formula	case	theory	remark	O 1s binding energy shift in the initial-state approximation, relative to the O mean in the pristine film [eV]	change in the atom's initial-state O 1s binding energy on introducing the defect [eV]
reduced-density amorphous InGaZnO₄ (ρ = 5.24 g cm⁻³)	O atom (of a hydroxyl; neighbours In at 2.11 Å (which has 4 O), In at 2.13 Å (5 O); H at 0.964 Å; 0.96 Å from the defect) at an O vacancy holding two H (charge +2; as one H on metal and a hydroxyl; the missing O was bonded to 2 In and 2 Zn; nearest metals In at 2.0 Å, In at 2.2 Å, Zn at 2.2 Å, Zn at 2.3 Å and Ga at 3.4 Å)	r2SCAN meta-GGA	not checked against measurements; a learned potential made the glass; without the cell's charged background, about 0.2 eV higher per unit of positive charge; with the core hole its sign may differ	0.72	1.46
a-In–Ga–Zn–O with cation ratio In:Ga:Zn = 3:2:1	O atom (bonded to 2 In and 2 Ga; 3.50 Å from the defect) at an O vacancy holding two H (charge +2; as one H on metal and a hydroxyl; the missing O was bonded to 2 In, 1 Ga and 1 Zn; nearest metals Ga at 1.9 Å, Zn at 2.4 Å, In at 2.7 Å, In at 3.0 Å and In at 3.7 Å)	r2SCAN meta-GGA	not checked against measurements; a learned potential made the glass; without the cell's charged background, about 0.2 eV higher per unit of positive charge; with the core hole its sign may differ	0.70	0.24
amorphous In-Ga-Zn oxide (In:Ga:Zn = 1:3:2)	O atom (bonded to 1 In, 1 Ga and 1 Zn; 1.69 Å from the defect) at interstitial H (charge -1; as a hydroxyl; nearest metals Zn at 2.4 Å, In at 2.7 Å, Ga at 2.7 Å, Zn at 2.7 Å and In at 2.8 Å)	r2SCAN meta-GGA	not checked against measurements; a learned potential made the glass; metals trap two of the electrons, and in HSE06 such forms are almost never as stable as charge +1; includes a lasting rearrangement of the glass; without the cell's charged background, about 0.2 eV higher per unit of positive charge; with the core hole its sign may differ	-0.08	0.13
a-In–Ga–Zn–O with cation ratio In:Ga:Zn = 2:1:2	O atom (bonded to 3 In and 1 Zn; 3.10 Å from the defect) at an O vacancy (charge 0; the missing O was bonded to 2 In, 1 Ga and 1 Zn; nearest metals Zn at 1.5 Å, In at 1.9 Å, Ga at 2.5 Å, In at 2.6 Å and Zn at 3.1 Å)	r2SCAN meta-GGA	not checked against measurements; a learned potential made the glass; with the core hole its sign may differ	0.09	-0.07
amorphous In-Zn oxide (In:Zn = 1:1)	O atom (bonded to 2 In and 2 Zn; 3.62 Å from the defect) at an O vacancy holding two H (charge +2; as one H on metal and a hydroxyl; the missing O was bonded to 4 In; nearest metals In at 1.9 Å, In at 2.2 Å, In at 2.3 Å, In at 2.3 Å and Zn at 3.5 Å)	r2SCAN meta-GGA	not checked against measurements; a learned potential made the glass; without the cell's charged background, about 0.2 eV higher per unit of positive charge; with the core hole its sign may differ	-0.01	0.23
amorphous In-Ga-Zn oxide (In:Ga:Zn = 1:1:2)	O atom (bonded to 2 Ga and 2 Zn; 2.61 Å from the defect) at interstitial H (charge -1; as H on metal; nearest metals Zn at 1.6 Å, Zn at 1.9 Å, Zn at 2.6 Å, Ga at 2.8 Å and Zn at 3.2 Å)	r2SCAN meta-GGA	not checked against measurements; a learned potential made the glass; usually not the lowest form at this charge; without the cell's charged background, about 0.2 eV higher per unit of positive charge; with the core hole its sign may differ	0.98	-0.26
amorphous In-Zn oxide (In:Zn = 1:3)	O atom (bonded to 1 In and 3 Zn; 2.97 Å from the defect) at interstitial H (charge +1; as a hydroxyl; nearest metals Zn at 2.3 Å, Zn at 2.4 Å, Zn at 2.4 Å, Zn at 2.6 Å and Zn at 2.6 Å)	r2SCAN meta-GGA	not checked against measurements; a learned potential made the glass; without the cell's charged background, about 0.2 eV higher per unit of positive charge; with the core hole its sign may differ	0.03	0.09
a-In–Ga–Zn–O with cation ratio In:Ga:Zn = 2:3:1	O atom (bonded to 1 In and 2 Ga; to 1 In and 3 Ga without the defect; 3.30 Å from the defect) at interstitial H (charge -1; as a hydroxyl; nearest metals Zn at 2.5 Å, Ga at 2.5 Å, Ga at 2.6 Å, Ga at 2.8 Å and Ga at 3.2 Å)	r2SCAN meta-GGA	not checked against measurements; a learned potential made the glass; metals trap two of the electrons, and in HSE06 such forms are almost never as stable as charge +1; without the cell's charged background, about 0.2 eV higher per unit of positive charge; with the core hole its sign may differ	-0.09	0.16